## ZrRh2Au (P4/mmm)
r²SCAN, from the Fermi surface results
direction-averaged plasma frequency: 4.26 eV

## GeSb3S6 (R3)
r²SCAN+rVV10, from the Fermi surface results
direction-averaged plasma frequency: 1.93 eV

## Ti2VPd (Fm-3m)
r²SCAN, from the Fermi surface results
direction-averaged plasma frequency: 3.32 eV

## CsCl-type TiNi
r²SCAN, from the Fermi surface results
direction-averaged plasma frequency: 5.87 eV

## B2 CoAl (Pm-3m)
r²SCAN, from the Fermi surface results
direction-averaged plasma frequency: 4.28 eV

## Ca2AuZn3 (Cm)
r²SCAN, from the Fermi surface results
direction-averaged plasma frequency: 4.35 eV

## YCu4Zn2 (I4/mmm)
r²SCAN, from the Fermi surface results
direction-averaged plasma frequency: 5.53 eV

## Nb2B (I4/mcm)
r²SCAN, from the Fermi surface results
direction-averaged plasma frequency: 4.52 eV

## Hf4InC2 (Cmcm)
r²SCAN, from the Fermi surface results
direction-averaged plasma frequency: 3.61 eV

## Ta2Si (I4/mcm)
r²SCAN, from the Fermi surface results
direction-averaged plasma frequency: 3.52 eV

## HfTa3C4 (Pm-3m)
r²SCAN, from the Fermi surface results
direction-averaged plasma frequency: 7.35 eV

## Sr2CaSbO6 (P21/c)
r²SCAN, from the Fermi surface results
direction-averaged plasma frequency: 0.62 eV

## Ti5Sn3 (P6_3/mcm)
r²SCAN, from the Fermi surface results
direction-averaged plasma frequency: 2.08 eV

## TiReSi (P-62m)
r²SCAN, from the Fermi surface results
direction-averaged plasma frequency: 2.31 eV

## LiMg2Ag2 (Cmcm)
r²SCAN, from the Fermi surface results
direction-averaged plasma frequency: 7.19 eV

## Zr4TlC3 (R-3m)
r²SCAN, from the Fermi surface results
direction-averaged plasma frequency: 3.31 eV

## Ti4Al3 (P6/mmm)
r²SCAN, from the Fermi surface results
direction-averaged plasma frequency: 3.54 eV

## TaNbC2 (R-3m)
r²SCAN, from the Fermi surface results
direction-averaged plasma frequency: 7.18 eV

## Co2Si3 (P63/mmc)
r²SCAN, from the Fermi surface results
direction-averaged plasma frequency: 5.20 eV

## Ti4CO5 (C2/m)
r²SCAN, from the Fermi surface results
direction-averaged plasma frequency: 2.46 eV

## Nb3S2 (I4/mmm)
r²SCAN+rVV10, from the Fermi surface results
direction-averaged plasma frequency: 4.47 eV

## Nb5Ge3 (I4/mcm)
r²SCAN, from the Fermi surface results
direction-averaged plasma frequency: 2.81 eV

## ZrNb2C2 (Immm)
r²SCAN, from the Fermi surface results
direction-averaged plasma frequency: 4.06 eV

## Co2Pt3 (I4/mmm)
r²SCAN, from the Fermi surface results
direction-averaged plasma frequency: 6.60 eV

## Ti2B3 (Cmcm)
r²SCAN, from the Fermi surface results
direction-averaged plasma frequency: 3.98 eV

## CaHf3N4 (Cmmm)
r²SCAN, from the Fermi surface results
direction-averaged plasma frequency: 6.05 eV

## CuAu-I-type MnPt
r²SCAN, from the Fermi surface results
direction-averaged plasma frequency: 2.62 eV

## TaMo3 (Fm-3m)
r²SCAN, from the Fermi surface results
direction-averaged plasma frequency: 7.25 eV

## ZrSnTe (P4/nmm)
r²SCAN+rVV10, from the Fermi surface results
direction-averaged plasma frequency: 2.30 eV

## MgV4Os5 (P4/mmm)
r²SCAN, from the Fermi surface results
direction-averaged plasma frequency: 3.80 eV

## Ti3Ru (Fm-3m)
r²SCAN, from the Fermi surface results
direction-averaged plasma frequency: 5.07 eV

## Y2Ni3Rh (R-3m)
r²SCAN, from the Fermi surface results
direction-averaged plasma frequency: 3.70 eV